First-principles data

When Ba2SrAg in P4mm is calculated with r2SCAN meta-GGA, the 5p-projected electron count per Ba site in the occupied bands is 6.0, the centroid of the occupied Ba 5p PDOS (EF = 0) is -14.63 eV, the 4d-projected electron count per Ag site in the occupied bands is 9.9 and the centroid of the occupied Ag 4d PDOS (EF = 0) is -4.84 eV.

We ran r2SCAN meta-GGA on Ca2NiPt4Si3 in P-4m2 and found that its 3d-projected electron count per Ni site in the occupied bands is 8.9, its centroid of the occupied Ni 3d PDOS (EF = 0) is -1.52 eV, its 5d-projected electron count per Pt site in the occupied bands is 9.1, its centroid of the occupied Pt 5d PDOS (EF = 0) is -4.29 eV, its 3p-projected electron count per Si site in the occupied bands is 3.1 and its centroid of the occupied Si 3p PDOS (EF = 0) is -4.18 eV.

We ran r2SCAN meta-GGA on Pd2Au2Zn7 in C2/m and found that its 4d-projected electron count per Pd site in the occupied bands is 9.6, its centroid of the occupied Pd 4d PDOS (EF = 0) is -3.32 eV, its 5d-projected electron count per Au site in the occupied bands is 9.8, its centroid of the occupied Au 5d PDOS (EF = 0) is -4.98 eV, its 3d-projected electron count per Zn site in the occupied bands is 10 and its centroid of the occupied Zn 3d PDOS (EF = 0) is -7.69 eV.

When Sc2ZrGaN in P4/mmm is calculated with r2SCAN meta-GGA, the 3d-projected electron count per Sc site in the occupied bands is 1.8, the centroid of the occupied Sc 3d PDOS (EF = 0) is -2.42 eV, the 4d-projected electron count per Zr site in the occupied bands is 2.9, the centroid of the occupied Zr 4d PDOS (EF = 0) is -2.48 eV, the 4s-projected electron count per Ga site in the occupied bands is 1.2 and the centroid of the occupied Ga 4s PDOS (EF = 0) is -6.97 eV.